Computed values

InYAl₂N₄ (P3m1, No. 156); revPBE; directionally averaged hole effective mass (harmonic mean): 0.678 m₀
Cu₂CN₂ (I4/mmm, No. 139); vdW-DF-cx; directionally averaged hole effective mass (harmonic mean): 0.806 m₀; C11: 84.09 GPa; C12: 133.3 GPa; C13: 108.5 GPa; C33: 226.2 GPa
Cs₂PdF₆ (Fm-3m, No. 225), uniaxial strain ∥ [111]: +1%; r2SCAN (remark: doubtful); directionally averaged hole effective mass (harmonic mean): 5.782 m₀; strain energy: -0.022 meV per atom
LiSbO3 (R-3); r2SCAN (remark: doubtful); directionally averaged hole effective mass (harmonic mean): 3.688 m₀
MgCdZn₄O₆ (P2/m, No. 10), +1.6% (001) biaxial strain; mBJ (remark: doubtful); directionally averaged hole effective mass (harmonic mean): 0.903 m₀
Ta2O5 (Cmmm), +3% uniaxial strain along [100]; RPBE; directionally averaged hole effective mass (harmonic mean): 2.327 m₀; strain energy: 9.122 meV per atom; σ (uniaxial, tension positive): 6.819 GPa
ordered GeS₀.₇₅Se₁.₂₅ (C2, No. 5), +2% (001) biaxial strain; LDA (remark: doubtful); directionally averaged hole effective mass (harmonic mean): 1.813 m₀
Sc₂Ge₂Te₅ (P-3m1, No. 164), uniaxial strain ∥ [11-20]: +1%; rev-vdW-DF2; directionally averaged hole effective mass (harmonic mean): 0.774 m₀; strain energy: 0.550 meV per atom; σ (uniaxial, tension positive): 0.649 GPa
CdInAlTe₄, ultrathin sheet; TPSS; directionally averaged hole effective mass (harmonic mean): 0.454 m₀
ZrSi₇C₈ (P3m1, No. 156); PBE; directionally averaged hole effective mass (harmonic mean): 1.068 m₀
Ba3ZrTi2O9 (Amm2), +2% biaxial strain in the (001) plane, other dimensions held; LDA; directionally averaged hole effective mass (harmonic mean): 1.394 m₀
ordered Ge₀.₅Si₀.₅O₂ (C2, No. 5), -2.4% (001) biaxial strain; vdW-DF-cx; directionally averaged hole effective mass (harmonic mean): 3.284 m₀
WMo₃S₆Se₂ (P-6m2, No. 187), +2.25% strain along the [11-20] axis, no transverse cell relaxation; PBE+D3(BJ); directionally averaged hole effective mass (harmonic mean): 0.761 m₀; strain energy: 5.688 meV per atom; σ (uniaxial, tension positive): 4.647 GPa
CSiO₄ (I4₁md, No. 109), uniaxial strain ∥ [110]: -2.4%; mBJ; directionally averaged hole effective mass (harmonic mean): 2.422 m₀
ordered Al₁.₅Ga₀.₅O₃ (Cm, No. 8); LDA; directionally averaged hole effective mass (harmonic mean): 3.726 m₀
copper(I) chromite (C2/m, No. 12), +1% (001) biaxial strain; PBEsol (remark: doubtful); directionally averaged hole effective mass (harmonic mean): 1.666 m₀